formula; case; method; remark; result
amorphous In-Ga-Zn oxide (In:Ga:Zn = 3:1:1); "O atom (bonded to 2 In and 1 Ga; to 2 In and 2 Ga without the defect; 2.94 Å from the defect) at interstitial H (charge -1; as a hydroxyl; nearest metals Ga at 2.5 Å, In at 2.7 Å, Ga at 2.7 Å, In at 2.9 Å and Ga at 3.1 Å)"; LAK on r2SCAN geometries; "such values missed their lab check; a learned potential made the glass; it may ionize in a larger cell; metals trap two of the electrons, and in HSE06 such forms are almost never as stable as charge +1; includes a lasting rearrangement of the glass"; ¹⁷O quadrupolar coupling constant C_Q 3.24 MHz
In-Ga-Zn oxide (amorphous, 1:2:1 metal atomic ratio); "Zn atom (neighbours O at 1.92, 1.95 and 2.02 Å; H at 1.80 and 1.89 Å; nearest metal Ga at 3.11 Å; 1.79 Å from the defect) at an O vacancy holding two H (charge 0; as two H on metals; the missing O was bonded to 1 In, 1 Ga and 1 Zn; nearest metals Zn at 1.8 Å, Ga at 2.1 Å, In at 2.6 Å, Ga at 3.1 Å and Ga at 3.2 Å)"; r2SCAN; "such values missed their lab check; a learned potential made the glass"; "⁶⁷Zn NQCC (C_Q) 10.7 MHz; quadrupolar asymmetry 0.51"
(0001) surface of β-Si₃N₄ bearing 6.0 NH₂ and 6.0 NH per square nanometer; band of the rock of NH2 bonded to Si (3 modes per cell) at the reacting site before the step N-H* + RuCp2 → N-Ru(C5H5)* + CpH, 1.5 nm² cell; HSE06-D3(BJ); not checked against measurements; IIR per cell (E ⊥ surface) 4.0 km/mol
a shorted capacitor of tetragonal (P4mm) KNbO3 (001) between Ag(001) electrodes; 17 cation planes thick, ending in NbO2, fcc Ag strained to fit the film, started as one domain, polarity named as it started, at the interface that the polarization points away from; r2SCAN+rVV10; "not checked against measurements; the film split into two opposed domains, so its polarization and field are only means"; "vertical distance between the outermost film cations and the electrode's surface plane 2.72 angstrom; vertical buckling in the electrode's terminating layer at the interface 0.00 angstrom; Q_Bader/A of the electrode's nearer half 0.64 e/nm²; average net Bader charge of the outermost O in the film -1.22 e; height of the film's outermost O atom relative to its last cation plane 0.24 angstrom"